First-principles data

1. nickel monoarsenide (NiAs), (11$\bar{2}$0)-oriented film, slab thickness of about 7 Å: GGA-PBEsol lattice constant a 4.956 Å, lattice constant b 6.246 Å, mean distance to the nearest neighbour 2.332 Å, height between the outermost atoms 5.524 Å
2. InGaN2 [Cm], neutral Ga interstitial, 36-atom cell, from the pure elements: r2SCAN meta-GGA formation energy 6.02 eV
3. Au$_{3}$Fe$_{3}$Ni$_{2}$ [P2/m, No. 10]: DFT-LDA density 14.04 g/cm³, mean distance to the nearest neighbour 2.522 Å, lattice constant a 4.499 Å, lattice constant b 2.728 Å, lattice constant c 8.699 Å, β of the conventional cell 104.0 °
4. AuCuSn2 [P-3m1]: GGA-PBEsol (remark: without LO-TO splitting) highest zone-center phonon 209 cm-1
5. AgBaBi (11$\bar{2}$0) [P6$_{3}$/mmc, No. 194], 9.8 Å thick layer: r²SCAN+D3(BJ) ionization potential 3.59 eV
6. Ta2NbAl9 [C2/m], (100) surface, 8.5 Å film: WC calculated band gap 0.00 eV
7. SrCl2, (010) film, about 13 Å thick, with F for the outermost Cl: GGA-PBEsol ionization potential 6.46 eV
8. BiSb3Se4Te2 [Pm], sheet, 2 layers: PBE+D3(BJ) cleavage energy 0.42 J/m2